We ran DFT (r2SCAN) on HoRuB2 (Pnma) and found that its Ho 5d projected DOS at the Fermi level (states/eV per Ho atom) is 0.41, its Ru 4d projected DOS at the Fermi level (states/eV per Ru atom) is 1.27 and its B 2p projected DOS at the Fermi level (states/eV per B atom) is 0.31. We ran DFT (r2SCAN) on TiVCu4Al2 (P4/mmm) and found that its NN Cu–Al separation is 2.57 Å, its NN Ti–Cu separation is 2.57 Å and its NN V–Cu separation is 2.59 Å.